Computed values

Task: estimate the HSE06 ΔSCF on r2SCAN+rVV10 geometries result for an N atom (in F2N; bonded to 2 F, and to C of the surface) of reacted NF3 (split into CH3F2N (with CH3 from the slab, with no bond to the surface) and F (on Si)) on amorphous SiO2 with 4.1 Si-CH3 groups/nm² (adsorbate coverage of 0.69 per nm²) (remark: its lab check passed, but had no case like this; one small patch, and a learned potential made the glass; other products may be lower).
Answer: core-level N 1s binding energy (from the vacuum level of the adsorbate-free surface, calibrated to one measured line) 410.06 eV

Q: What does r2SCAN ΔSCF on r2SCAN+rVV10 geometries give for an N atom (in C10H31N5Ta, which has no bond to the surface; bonded to 2 C and Ta; N-C 1.45 Å, N-Ta 1.99 Å; one of 3 alike) of reacted Ta(NMe2)5 (turned into C10H31N5Ta (with H from the slab, with no bond to the surface)) on ruthenium (0001) bearing a complete H adlayer in the fcc positions (adsorbate coverage of 0.99 per nm²) (remark: its lab check passed, but had no case like this; other products may be lower; the hole is probably overscreened in this small cell; a charge-transfer final state, so the main line may lie higher)?
A: The core-level N 1s binding energy (from the Fermi level, calibrated to one measured line) is 400.07 eV.

Task: estimate the r2SCAN ΔSCF on r2SCAN+rVV10 geometries result for a surface N atom (bonded to 3 Si; 2.4 Å below the surface's top heavy atom; one of 12 alike) of β-Si3N4(10-10) slab terminated by 4.5 NH2 and 4.5 NH per square nanometer of surface (remark: its lab check passed, but had no case like this).
Answer: core-level N 1s binding energy (from the vacuum level, calibrated to one measured line) 401.51 eV, core-level N 1s binding-energy shift (relative to the substrate's own line) 0.16 eV, initial-state part of the N 1s shift (relative to the substrate's own line) 0.04 eV and final-state (screening) part of the N 1s shift (relative to the substrate's own line) 0.12 eV

Task: estimate the HSE06 ΔSCF on r2SCAN+rVV10 geometries result for an N atom (in C12H30HfN3; bonded to 2 C and Hf, and to Hf of the surface; one of 2 alike) of the adsorbed product of the step O-H* + Hf(NEt2)4 → O-Hf(NEt2)3* + HNEt2 on hydroxylated m-HfO2(-111) with terminal and bridging OH coverages of 2.3 and 2.3 nm⁻² (adsorbate coverage of 0.76 per nm²) (remark: its lab check passed, but had no case like this; the product may have lower forms).
Answer: core-level N 1s binding energy (from the vacuum level of the adsorbate-free surface, calibrated to one measured line) 402.97 eV